DFT-PBEsol gives Nb2Ru2CN (space group Imm2) a lowest q = 0 optical phonon frequency ν_opt (minus sign if imaginary) of -117.3 1/cm. DFT-PBEsol gives LiBC (space group P-6m2) a lowest q = 0 optical phonon frequency ν_opt (minus sign if imaginary) of 348.5 1/cm.